- 1T-PdTe2, Ir_Pd defect, 25% Ir: r2SCAN density of states within about 0.4 eV of the Fermi level 0.394 states/eV per atom
- CaYRhPd [F-43m], neutral Ca vacancy, 32-atom cell: r2SCAN density of states within about 0.4 eV of the Fermi level 0.448 states/eV per atom
- Mn2CoGa [F-43m, #216], Ge_Ga defect, 1 in 8: PBEsol (remark: doubtful) density of states within about 0.4 eV of the Fermi level 0.542 states/eV per atom, spin polarisation near the Fermi level 53.79 %, net spin moment of the cell 17.07 μB, largest spin moment on one atom 2.500 μB
- Sn3Si4C3 [P1, #1]: PBEsol density of states within about 0.4 eV of the Fermi level 0.201 states/eV per atom
- ScZr2InN [P4/mmm, #123]: HSE06 density of states within about 0.4 eV of the Fermi level 0.515 states/eV per atom
- Sr7Bi3O2 [I4/mmm]: MGGAC (remark: doubtful) density of states within about 0.4 eV of the Fermi level 0.435 states/eV per atom
- Ti4Zn [I4/mmm, #139]: AM05 density of states within about 0.4 eV of the Fermi level 1.274 states/eV per atom
- HfRu3C [Pm-3m], P substituting for C, 1 in 8: r2SCAN density of states within about 0.4 eV of the Fermi level 0.321 states/eV per atom